| Compound | Symmetry | System | Theory | Magnetization M [μB per atom] |
|---|---|---|---|---|
| SnNiZr | F-43m | on the lattice of ZrPtSn | PBEsol | 0.00 |
| Ni3VCu4O8 | R-3m | - | r2SCAN | 0.31 |
| ordered CoSi0.5Ge0.5 | P4/mmm | -2% uniaxial strain along [110] | r2SCAN | 0.46 |
| CuRh2O4 | Fd-3m | +1% biaxial strain in the (001) plane | PBEsol | 0.11 |